Simulation summary

[r2SCAN+rVV10] tetragonal AgBiNb2O7 [I-4m2], pressure: 2.5 GPa: calculated band gap Eg = 1.4 eV
[PBEsol] orthorhombic GeSc2Se2Te2 [Imm2], uniaxially strained by +0.5% along [010]: calculated band gap Eg = 0.2 eV
[GFN1-xTB (tight binding)] SnGe [I-4m2]: average volume per atom = 20 Å³/atom
[PBEsol] HfTeO4 [Cmmm] (remark: without LO-TO splitting): maximum zone-center phonon frequency (no LO-TO splitting) = 701 cm⁻¹